ZnO (hexagonal, P63mc) with 6.25% Ta occupancy on the Zn site (2.6×10²¹ cm⁻³), periodic array of neutral dopants, at the undoped r2SCAN lattice, site symmetry 1 by DFT (r2SCAN) (remark: not checked against measurements; the host is distorted throughout the cell; another form is close in energy, and other methods may prefer it) → mean nearest-neighbor distance of Ta 1.936 Å, shortest nearest-neighbor distance of Ta 1.885 Å, longest nearest-neighbor distance of Ta 2.018 Å, displacement of Ta from the lattice site 0.22 Å, mean nearest-neighbor distance of the replaced atom in the undoped host 1.973 Å, mean linear lattice strain if the cell were freed 1.279 %